Calculated properties

compound	space group	case	theory	result
CoAg	P3m1	Pb replacing Ag (Pb$_{Ag}$) (site 1 of 2), 1 in 18	PET-OMat-S (machine-learned potential)	energy of substitution 0.42 eV
HfTa$_{2}$MoC$_{3}$	R3m	-	r²SCAN+SOC	average DOS within approximately ±0.2 eV of the Fermi level 0.176 states/eV per atom